r²SCAN gives the (11-20) face of Sr-Mg-Zn compound Sr2MgZn [R3m, #160] (4.7 Å film) a surface energy per unit area of 0.50 J m-2.